Calculated properties

Within r²SCAN+rVV10, magnesium arsenide (MgAs₂) in I4₁22 is found to have a V/N of 23.9 Å3/atom.
intermetallic MnOs₃ in P6₃/mmc was studied in r²SCAN+DMFT at 600 K with a fixed double counting, where its magnetic-ion character at the poorer band edge in DMFT, set to 0 if gapless or if a wide band determines the gap equals 0.00 % and its DMFT lasting moment m averaged over the Mn sites equals 0.34 μ_B.